α-cristobalite SiO₂(101) with 4.9 Q³ silanols/nm², C atom (bonded to H and 3 C; one of 3 alike) of intact adsorbed Al(iBu)3, adsorbed at an areal density of 0.61/nm² by HSE06 ΔSCF on r2SCAN+rVV10 geometries (remark: its lab check passed, but had no case like this) -> EB(C 1s) (adsorbate-free surface E_vac = 0, calibrated to one experimental line) 289.74 eV